First-principles data

Calculations on double perovskite Sr$_2$MgOsO$_6$ with r²SCAN yield a mean phonon frequency of 322 cm-1, a Debye temperature of the mean phonon frequency of 617 K, a widest phonon gap of 66 cm-1, a zero point energy of 59.8 meV/atom and an isochoric specific heat at 298 K of 0.409 J/(g K).

Calculations on K$_2$Mn(SO$_4$)$_2$·2H$_2$O (space group P$\bar{1}$) with r2SCAN+U yield a mean phonon frequency (K) of 124 cm-1, a mean phonon frequency (Mn) of 180 cm-1, a mean phonon frequency (H) of 1698 cm-1, a mean phonon frequency (S) of 677 cm-1 and a mean phonon frequency (O) of 474 cm-1.

With r²SCAN, we obtain for Ti$_2$Pt$_2$GaSb (space group I$\bar{4}$2d) a mean phonon frequency (Ti) of 240 cm-1, a mean phonon frequency (Pt) of 123 cm-1, a mean phonon frequency (Ga) of 171 cm-1 and a mean phonon frequency (Sb) of 158 cm-1.

Calculations on BaAu$_2$VSe$_4$ (space group I222) with r2SCAN+rVV10 yield a mean phonon frequency (Ba) of 65 cm-1, a mean phonon frequency (Au) of 68 cm-1, a mean phonon frequency (V) of 241 cm-1 and a mean phonon frequency (Se) of 138 cm-1.

Calculations on ordered Mg$_{0.25}$Cd$_{0.25}$Zn$_{0.5}$Se (space group I$\bar{4}$2m) with r2SCAN+rVV10 yield a mean phonon frequency (Mg) of 259 cm-1, a mean phonon frequency (Cd) of 104 cm-1, a mean phonon frequency (Zn) of 142 cm-1 and a mean phonon frequency (Se) of 152 cm-1.

Calculations on PdCrO$_2$ delafossite with r2SCAN+U yield a mean phonon frequency of 384 cm-1, a Debye temperature of the mean phonon frequency of 736 K, a widest phonon gap of 28 cm-1, a zero point energy of 71.4 meV/atom and an isochoric specific heat at 298 K of 0.385 J/(g K).

Calculations on α-europium(II) metaborate with r²SCAN yield a mean phonon frequency (Eu) of 99 cm-1, a mean phonon frequency (B) of 901 cm-1 and a mean phonon frequency (O) of 510 cm-1.

With r2SCAN+rVV10, we obtain for defect chalcopyrite cadmium gallium telluride a mean phonon frequency (Cd) of 96 cm-1, a mean phonon frequency (Ga) of 162 cm-1 and a mean phonon frequency (Te) of 107 cm-1.

With r²SCAN, we obtain for Sr2Ge3O8 (space group C2/m) a mean phonon frequency (Sr) of 155 cm-1, a mean phonon frequency (Ge) of 271 cm-1 and a mean phonon frequency (O) of 468 cm-1.

With r²SCAN, we obtain for K$_2$B$_2$S$_7$ (space group C2/c) a mean phonon frequency (K) of 99 cm-1, a mean phonon frequency (B) of 623 cm-1 and a mean phonon frequency (S) of 268 cm-1.

With r²SCAN, we obtain for ordered MgSn$_{0.5}$Si$_{0.5}$P$_2$ (space group I$\bar{4}$) a mean phonon frequency (Mg) of 246 cm-1, a mean phonon frequency (Sn) of 136 cm-1, a mean phonon frequency (Si) of 348 cm-1 and a mean phonon frequency (P) of 283 cm-1.

With r2SCAN+U, we obtain for NiCoRhO4 (space group P4122) a mean phonon frequency (Ni) of 239 cm-1, a mean phonon frequency (Co) of 212 cm-1, a mean phonon frequency (Rh) of 257 cm-1 and a mean phonon frequency (O) of 441 cm-1.

Calculations on KSn(SO4)F (space group P-1) with r²SCAN yield a mean phonon frequency (K) of 126 cm-1, a mean phonon frequency (Sn) of 110 cm-1, a mean phonon frequency (S) of 670 cm-1, a mean phonon frequency (O) of 478 cm-1 and a mean phonon frequency (F) of 247 cm-1.

With r²SCAN, we obtain for Cs2Al2O(AsO4)2 (space group P-1) a mean phonon frequency (Cs) of 56 cm-1, a mean phonon frequency (Al) of 481 cm-1, a mean phonon frequency (As) of 329 cm-1 and a mean phonon frequency (O) of 463 cm-1.

Calculations on BaMnRhO$_6$ (space group P312) with r²SCAN yield a mean phonon frequency of 356 cm-1, a Debye temperature of the mean phonon frequency of 683 K, a widest phonon gap of 63 cm-1, a zero point energy of 66.2 meV/atom and an isochoric specific heat at 298 K of 0.437 J/(g K).

With r²SCAN, we obtain for Sr$_2$PdHfO$_6$ (space group P2$_1$/c) a mean phonon frequency (Sr) of 131 cm-1, a mean phonon frequency (Pd) of 278 cm-1, a mean phonon frequency (Hf) of 167 cm-1 and a mean phonon frequency (O) of 410 cm-1.